Calculated properties

At the r2SCAN+rVV10 with HSE06 band edges level, a film of tantalum (110) on calcium fluoride (110) shows an Ec − EF at the interface of 2.70 eV.